Computed values

Q: What does r2SCAN with independent particles and r2SCAN's gap, at 589 nm give for trigonal Rb2GeF6 (gap: own, wavelength: 589, thickness: 500)?
A: The refractive index at 589 nm, if that lies below the direct gap is 1.48 and the birefringence at 589 nm, if that lies below the direct gap is 0.011.